First-principles data

| formula | space group | system | functional | remark | result |
|---|---|---|---|---|---|
| rutile TiO$_2$ | - | $\mathrm{Rh_{Ti}}$, charge +1, spin 1, about Cs symmetry, nucleus: Ti with 6 O at 1.82 to 2.16 Å, 3.66 Å from the atom with the most spin, mean of 2 alike | PBEsol on HSE06 geometries | hardly checked against measurements for such a metal | ⁴⁷Ti Fermi contact term a$_{iso}$ 0.41 MHz; dipolar hyperfine constant T for ⁴⁷Ti (A∥ = a$_{iso}$ + 2T) -0.40 MHz |
| ferroelectric orthorhombic HfO$_2$ | - | ($\mathrm{Ti_{Hf}}$ + $\mathrm{H_{i}}$) complex, charge 0, spin 1/2, about C1 symmetry, nucleus: Ti with 7 O at 2.08 to 2.34 Å and 1 H at 2.30 Å, part of the defect and with the most spin | DD-PBE0 on HSE06 geometries | transition-metal guests' couplings missed their lab check; much of the isotropic part may be the PAW potential's error; the electron may be partly the host's own; the orbital term is left out, and may be large | ⁴⁷Ti Fermi contact term a$_{iso}$ 44.0 MHz |
| tetragonal SrTiO$_3$ | - | $\mathrm{W_{Ti}}$, charge +1, spin 1/2, about C1 symmetry, nucleus: Ti with 6 O at 1.88 to 2.02 Å, 3.92 Å from the atom with the most spin | DD-PBE0 on HSE06 geometries | hardly checked against measurements for such a metal; much of the isotropic part may be the PAW potential's error; some of the distortion may be the host's own; the orbital term is left out, and may be large | ⁴⁷Ti Fermi contact term a$_{iso}$ 4.72 MHz |
| wurtzite AlN | P63mc | Be on Al's site next to Ti on Al's site, charge +1, spin 1/2, about Cs symmetry, nucleus: Ti with 4 N at 1.91 Å, part of the defect, 5.0 Å from the atom with the most spin | r2SCAN on HSE06 geometries | transition-metal guests' couplings missed their lab check; in a test radical the isotropic part was over 25% off the all-electron value | ⁴⁷Ti Fermi contact term a$_{iso}$ -2.58 MHz; dipolar hyperfine constant T for ⁴⁷Ti (A∥ = a$_{iso}$ + 2T) -0.16 MHz |